Compound; Space group; Case; Method; Result
α-Al2O3; R-3c; Ca on Al's site next to interstitial H, charge +1, spin 1/2, about C1 symmetry, nucleus: Al with 6 O at 1.85 to 1.98 Å, 1.87 Å from the atom with the most spin; r2SCAN on HSE06 geometries; "quadrupole coupling constant C_Q(²⁷Al) -1.45 MHz; spin-up minus spin-down electron count in the atom's Voronoi cell -0.005 electrons"
wurtzite AlN; -; complex formed by substitutional Sc on the Al site and substitutional Li on the Al site, charge 0, spin 1, about Cs symmetry, nucleus: Al with 4 N at 1.87 to 1.88 Å, 1.88 Å from the atom with the most spin, mean of 2 alike; HSE06; "quadrupole coupling constant C_Q(²⁷Al) 3.22 MHz; asymmetry parameter of the electric-field-gradient (EFG) tensor 0.53; spin-up minus spin-down electron count in the atom's Voronoi cell -0.004 electrons; atomic s spin population ρ_s (PAW sphere) -0.003 electrons; PAW-sphere p spin population of the atom -0.005 electrons; d contribution to the site's PAW-sphere spin magnetisation 0.004 electrons"